First-principles data

Compound & Symmetry & Functional & Result \\
\hline
VPt2Zn & P4/mmm & r²SCAN & magnitude of ms(V) with SOC 1.52 μB \\
Pu2H3Se & P6_3/mmc & r²SCAN & magnitude of ms(Pu) with SOC 4.35 μB; total spin mag. moment incl. SO coupling 10.68 μB per formula unit \\
Np2O(PO4)2 & Cmce & r²SCAN & magnitude of ms(Np) with SOC 2.35 μB; total spin mag. moment incl. SO coupling 5.72 μB per formula unit \\
CsMgUBr6 & P-31c & r²SCAN+U & magnitude of ms(U) with SOC 2.68 μB; total spin mag. moment incl. SO coupling 2.90 μB per formula unit \\
Cr2RuPt9 & P4/mmm & r²SCAN & magnitude of ms(Cr) with SOC 3.18 μB; magnitude of ms(Ru) with SOC 1.71 μB; total spin mag. moment incl. SO coupling 3.51 μB per formula unit \\
Ti3CoPt2 & P4/mmm & r²SCAN & magnitude of ms(Co) with SOC 1.45 μB; total spin mag. moment incl. SO coupling 1.88 μB per formula unit \\
Sc3NiIr2 & P-3m1 & r²SCAN & magnitude of ms(Ni) with SOC 0.44 μB \\
Li3Pu2Br8 & P-1 & r²SCAN+rVV10 & magnitude of ms(Pu) with SOC 5.01 μB; total spin mag. moment incl. SO coupling 10.72 μB per formula unit \\
Hf4Co2Ga5 & P2/m & r²SCAN & magnitude of ms(Co) with SOC 0.83 μB \\
RuXeF7 & P21/c & r²SCAN+rVV10 & magnitude of ms(Ru) with SOC 1.55 μB \\
NiNpMoO6 & P-31c & r²SCAN+U & magnitude of ms(Ni) with SOC 1.65 μB; magnitude of ms(Np) with SOC 1.20 μB; magnitude of ms(Mo) with SOC 1.05 μB; total spin mag. moment incl. SO coupling 0.93 μB per formula unit \\
Ba4Mn3PuO12 & C2/m & r²SCAN+U & magnitude of ms(Mn) with SOC 2.61 μB; magnitude of ms(Pu) with SOC 3.20 μB \\
K3Ce2ThS6 & C2/m & r²SCAN+rVV10 & magnitude of ms(Ce) with SOC 1.08 μB \\
Ce4ThN5 & I4/m & r²SCAN & magnitude of ms(Ce) with SOC 0.65 μB; total spin mag. moment incl. SO coupling 3.19 μB per formula unit \\
Pu3O5N & C2/c & r²SCAN & magnitude of ms(N) with SOC 0.36 μB; total spin mag. moment incl. SO coupling 10.58 μB per formula unit \\
VMo2Te6 & C2/m & r²SCAN+rVV10 & magnitude of ms(V) with SOC 1.89 μB \\
Hf3Mn2Al6 & Pmmn & r²SCAN & magnitude of ms(Hf) with SOC 0.15 μB; magnitude of ms(Mn) with SOC 2.97 μB \\
TiTa3Fe8 & R3m & r²SCAN & magnitude of ms(Ti) with SOC 0.84 μB; magnitude of ms(Fe) with SOC 2.37 μB; total spin mag. moment incl. SO coupling 15.43 μB per formula unit \\
Cs2PbNiBr6 & Fm-3m & r²SCAN+U+rVV10 & magnitude of ms(Ni) with SOC 1.60 μB \\
RhPt3 & P4/mmm & r²SCAN & magnitude of ms(Rh) with SOC 0.95 μB; total spin mag. moment incl. SO coupling 1.75 μB per formula unit \\
Rb2IrNb3O12 & R-3m & r²SCAN & magnitude of ms(Ir) with SOC 0.66 μB; total spin mag. moment incl. SO coupling 1.89 μB per formula unit \\
GdI3·9H2O & Pmmn & r²SCAN+rVV10 & magnitude of ms(Gd) with SOC 6.88 μB; total spin mag. moment incl. SO coupling 6.97 μB per formula unit \\
Yb2Co(SO4)2(TeO3)2 & P-1 & r²SCAN+U & magnitude of ms(Yb) with SOC 0.86 μB; magnitude of ms(Co) with SOC 2.60 μB; total spin mag. moment incl. SO coupling 1.17 μB per formula unit \\
AgPbPuO5 & C2/c & r²SCAN+U & magnitude of ms(Pu) with SOC 1.04 μB \\